Computed values

1. amorphous InGaZnO4 of low density (5.24 g/cm³), O atom (neighbours Ga at 1.80 Å (which has 4 O), Zn at 1.91 Å (2 O), In at 2.12 Å (5 O); 3.22 Å from the defect) at an O vacancy (charge 0; the missing O was bonded to 2 In, 1 Ga and 1 Zn; nearest metals Ga at 1.6 Å, Zn at 1.7 Å, In at 2.5 Å, In at 3.2 Å and Ga at 3.8 Å), 1 eV broadening, energy scale calibrated to ZnO's measured peak: r2SCAN with half a core hole (remark: not checked against measurements; a learned potential made the glass) peak absorption cross section at the oxygen K edge (1st peak out of 2) 1.01 Mb, O K-edge XANES peak height (absolute cross section, 2nd of 2 peaks) 0.86 Mb